Computed values

Task: estimate the DFT (PBEsol) result for the (010) face of PdNiSi2 (palladium nickel silicide) [No. 59] (d_slab = 9.9 Å).
Answer: surface energy σ 1.57 J/m2

Q: What does DFT (PBE) give for the (110) face of CsCl-type LaHg (d_slab = 5.5 Å)?
A: The average nearest-neighbor distance is 3.243 Å, the film thickness t from the outermost nuclear positions is 2.861 Å and the minimum interatomic distance is 3.243 Å.

Q: What does MACE-MPA-0 (machine-learned potential) give for the (110) surface of NbP [I41md] (4.7 Å film)?
A: The surface energy σ is 1.75 J/m2.

Task: estimate the SevenNet-0+D3(BJ) (machine-learned potential) result for Se_S (site 1 of 2) in 4H-tin disulfide (1 of 16 replaced).
Answer: substitution energy 0.21 eV